Computed values

| Compound | Symmetry | System | Method | Remark | Adsorption energy of CO by r2SCAN [eV] |
|---|---|---|---|---|---|
| Cu3AuAl | P213 | slab: large | r2SCAN meta-GGA | −0.85 eV on another face | -1.19 |
| Ta₃In₂C₂ | P-3m1 | (0001) surface plane | r2SCAN meta-GGA | - | -0.04 |
| LaPd₆ThS₈ | Pm-3 | (2 1 1) surface plane | r2SCAN meta-GGA | - | -1.29 |
| Ti4Ta2Sn3C4 | R3m | (0001) surface | r2SCAN meta-GGA | - | -0.24 |
| La₃Ga₂Se₇ | P2₁ | slab: large | r2SCAN meta-GGA | - | -0.49 |
| Pd₃B₂ | Ia-3 | (1 1 1) surface plane, slab: large | r2SCAN meta-GGA | - | -1.16 |
| Pd₇B₄ | C2/c | (1 0 0) surface plane, slab: large | r2SCAN meta-GGA | - | -1.24 |
| Mg3Pt17Ga4 | P422 | (103) surface | r2SCAN meta-GGA | - | -2.12 |
| Ru8Al3Ge4Si3 | P4mm | (001) surface, slab: large | r2SCAN meta-GGA | - | -0.56 |
| Zr3GaBiN2 | P21/m | (001) surface, slab: large | r2SCAN meta-GGA | - | -0.59 |
| Cu5Sn4 | C2 | slab: large | r2SCAN meta-GGA | −1.05 eV and −0.90 eV on other faces | -0.83 |
| Heusler Pd2ZrAl | Fm-3m | (110) surface | r2SCAN meta-GGA | - | -2.28 |
| Cu₂SnBr₅ | I4/m | (1 0 0) surface plane, slab: large | r2SCAN meta-GGA | - | -0.65 |
| Hf₅Ru₈In₅ | C2/m | (0 0 1) surface plane | r2SCAN meta-GGA | - | -0.19 |
| AlIrTa₂O₈ | Cmm2 | (0 1 0) surface plane | r2SCAN meta-GGA | - | -0.79 |
| Zr₃Ga₂N₂ | R-3m | slab: large | r2SCAN meta-GGA | −2.59 eV on another face | -0.59 |
| NaIr₂Si₂ | P4/nmm | (0 0 1) surface plane | r2SCAN meta-GGA | - | -1.91 |
| MoN | Pnma | (001) surface, slab: large | r2SCAN meta-GGA | - | -1.26 |
| WAl₃ | C2/m | (0 0 1) surface plane, slab: large | r2SCAN meta-GGA | - | -0.84 |
| Ni₅GaTe₂ | I4/mmm | (0 0 1) surface plane, slab: large | r2SCAN meta-GGA | - | 0.07 |